With HSE06+D3, we obtain for sulvanite copper niobium selenide an energy of formation of -0.53 eV/atom.

Calculations on thiospinel manganese thiochromite with RPBE yield an energy of formation of -0.71 eV/atom.